First-principles data

In the lab, HgS (cinnabar, P3121) shows a density of 8.1 g/cm³. In the lab, HgS (phase not stated) shows a cohesive energy of 398.3 kJ/mol (298 K). With r2SCAN+rVV10, we obtain for HgS (mercury sulfide) (#186) a density ρ of 7.54 g/cm3, a decomposition energy (negative if stable) of 43 meV atom⁻¹ and a cohesive energy E_c of 2.11 eV per atom.